## ZrSnPtSe₆ (space group R3, No. 146), at 1 GPa
r²SCAN+D3(BJ) results
cell volume per atom: 24.1 Å³/atom